a 6-atom Ti cluster on monolayer 1T-HfS2, lowest heaped or upright form
functional: r2SCAN+rVV10
remark: the program warned about an electronic state
minimum Ti–Ti distance within the cluster: 2.48 angstrom
minimum distance to surface S atoms: 2.28 angstrom
total Bader charge of the cluster: 4.90 e
μ_spin(cluster), Hirshfeld: 1.6 μ_B
adhesion energy of the cluster to the support, without cluster relaxation energy (positive = attractive): 13.92 eV

aqueous conversion of [Zn(C2H6O7P2)(H2O)4] (octahedral, singlet, ligand bound by 2 phosphoryl O, protonated at alcohol O and phosphoryl O ×2) to [Zn(C2H6O7P2)(H2O)3] (trigonal bipyramidal, singlet, ligand bound by 2 phosphoryl O, protonated at alcohol O and phosphoryl O ×2), balanced by liquid water; ligand, in any protonation state: 1-hydroxyethane-1,1-diphosphonate
functional: PBE0-D3(BJ)/SMD//B3LYP-D4 with no outer waters
remark: not checked against measurements
standard Gibbs free energy change at 25 °C: -6.2 kJ/mol